Computed values

crystal; space group; system; functional; remark; highest zone-center phonon frequency [cm-1]
FeAlSr6O2; Fm-3m; -1.5% uniaxial strain along [111], other dimensions held; DFT (PBEsol); without LO-TO splitting; 310
GeC; P-6m2; -2% biaxial strain in the (0001) plane; GFN1-xTB (tight binding); without LO-TO splitting; 923
TiS; P63/mmc; -2.4% uniaxial strain along [1-100]; hybrid DFT (HSE06); without LO-TO splitting; 358
ordered Al0.8Ga0.2; I4/m; -; DFT (r2SCAN); without LO-TO splitting; 313
BiHAt2; P6_3/mmc; -; r²SCAN+D3(BJ); without LO-TO splitting; 776
Sn2AgYS4; P2/m; +1% uniaxial strain along [001]; DFT (r2SCAN); without LO-TO splitting; 280
CdGeAsSb; Cc; +2% biaxial strain in the (100) plane; GAM; without LO-TO splitting; 208
BSi2As; I-42d; -; optB86b-vdW; without LO-TO splitting; 730
Ti3Ta2C2N3; P-6m2; -; MACE-MPA-0 (machine-learned potential); without LO-TO splitting; 592
SnCuSb2; Cmmm; -; HISS; without LO-TO splitting; 195
FrK3I4; Cmmm; -; DFT (PBEsol); without LO-TO splitting; 116
Na3TeO3F3; R3; -; DFT (PBEsol); without LO-TO splitting; 761
ordered AgBTe0.5SSe0.5; C2; +1.2% biaxial strain in the (001) plane; DFT (PBEsol); without LO-TO splitting; 654
CaOBr; C2/m; -; DFT (r2SCAN); without LO-TO splitting; 814
InGeSb; P2_13; -; hybrid DFT (HSE06); without LO-TO splitting; 185
AgCuSb; F-43m; -; hybrid DFT (HSE06); without LO-TO splitting; 172
ordered Cd0.75Hg0.25Se0.5S0.25Te0.25; Cm; -; SG4; without LO-TO splitting; 253
Ga2MgGeN4; I-42m; -; DFT (r2SCAN); without LO-TO splitting; 728
AgYSrS2Se; Cmcm; -; hybrid DFT (HSE06); without LO-TO splitting; 277
Hf3CO2; Immm; -; DFT (PBEsol); without LO-TO splitting; 700
KHClI; Pm; -; hybrid DFT (HSE06); without LO-TO splitting; 2277
α-Ti; -; +4.5% shear strain between [11-20] and [1-100]; PET-OMat-S (machine-learned potential); without LO-TO splitting; 219
B7N4P3; I-4m2; -; PET-OMat-S (machine-learned potential); without LO-TO splitting; 1031
GaK2H5; P4/mmm; on the lattice of K2AlH5; DFT (PBEsol); without LO-TO splitting; 1416
hcp Ni; -; +1.5% shear strain between [1-100] and [11-20]; ADP (force field); without LO-TO splitting; 325
TlCuO2; R-3m; -; MACE-MPA-0 (machine-learned potential); without LO-TO splitting; 515
TaNb3AsBi3; Pmm2; -; MACE-MPA-0 (machine-learned potential); without LO-TO splitting; 199
beta1-AlCu3; Fm-3m; +1% biaxial strain in the (111) plane; DFT-LDA; without LO-TO splitting; 330
K3LuTa2O8; P-3m1; on the lattice of K3LuV2O8; DFT (PBEsol); without LO-TO splitting; 938
PtW; Pmma; -; vdW-DF2; without LO-TO splitting; 157
ordered AlSe0.5S0.5; P3m1; on the lattice of Ga2SeS; MACE-MPA-0+D3(BJ) (machine-learned potential); without LO-TO splitting; 418
NbW2S4; C2/m; -; DFT (r2SCAN); without LO-TO splitting; 401